Calculated properties

Calculations on Mo3W3Si2 [R32] (+1% biaxial strain parallel to (0001)) with r2SCAN yield a strain along the (0001) plane normal of -0.852 %.
Calculations on Li2HgSiSe4 [I-42m] with r2SCAN yield a bulk modulus B_0 of 38 GPa.
Calculations on La4BiAs2Te [P-1] with PBEsol yield an E_form of -1.44 eV per atom.
Calculations on GaAl4BP6 [Cm] with r2SCAN yield a lattice parameter a of 19.60 Å, a lattice parameter b of 3.737 Å, a c-axis length of 6.187 Å, a D_calc of 2.743 g/cm³, a nearest-neighbor distance averaged over all atoms of 2.237 Å and an interaxial angle β in the conventional cell of 90.10 deg.